Simulation summary

With DFT-PBEsol, we obtain for VPt6Pd (P4/mmm, #123) a V/N of 15 Å3/atom. Calculations on AgTeI(100) (C2/m, #12) (film thickness 10.9 Å) with PET-OMat-S (machine-learned potential) yield a surface formation energy of 0.1 J/m2.